Calculated properties

Formula  Space group  System  Theory  Cell volume per atom [A^3/atom]
Sr$_2$CuS$_3$  Immm, No. 71  -  r2SCAN+SOC  24
CuHg2GaTeS3  Cm  -  HSEsol  23
BiGaF$_6$  R$\bar{3}$, No. 148  +0.5% isotropic strain within the (11$\bar{2}$0) plane  DFT-HSE06  17
Hf$_3$ZrO$_8$  P$\bar{4}$m2, No. 115  -1.5% isotropic strain within the (100) plane  TM  11